Calculated properties

* AgZn2BS4 in I-42m: r2SCANh E$_{form}$ -0.7 eV/atom
* double perovskite AgTlCs$_{2}$Br$_{6}$: r2SCAN+rVV10 E$_{form}$ -1.2 eV/atom
* CoFe$_{3}$P$_{2}$ in Pmc2$_{1}$: DFT-r2SCAN E$_{form}$ -0.4 eV/atom
* Mg3NiO4 in I4/mmm: r2SCAN+U E$_{form}$ -2.6 eV/atom
* GeTc$_{2}$O$_{6}$ in P4$_{2}$/mnm: DFT-r2SCAN E$_{form}$ -1.7 eV/atom
* Pb$_{3}$Ni$_{3}$Y$_{2}$Lu in Amm2: DFT-r2SCAN E$_{form}$ -0.5 eV/atom
* Sc2MnFeC2 in P-42m: DFT-r2SCAN E$_{form}$ -0.3 eV/atom
* PbFCl-type SrIF: r2SCAN+rVV10 E$_{form}$ -3.2 eV/atom
* MnAgNaCl$_{4}$ in P2/m: r2SCAN+U+rVV10 E$_{form}$ -1.5 eV/atom
* Mg$_{3}$Y$_{5}$H$_{6}$ in P4mm: DFT-r2SCAN E$_{form}$ -0.5 eV/atom
* Nb$_{3}$Cu$_{2}$S$_{6}$ in Cm: DFT-r2SCAN E$_{form}$ -1.1 eV/atom
* Be$_{2}$CaSi$_{2}$ in I4/mmm: DFT-r2SCAN E$_{form}$ -0.3 eV/atom